First-principles data

With optB88-vdW//rev-vdW-DF2, we obtain for MoF5 adsorbed on Mo(110) precovered with 14.3 Zn per nm² (1.12 nm² cell) (remark: the same calculation in rev-vdW-DF2 missed its lab check on clean surfaces; an adsorbed state may be short-lived; it may split as it lands) an adsorption energy difference from the bare surface (positive if weaker) of 2.67 eV.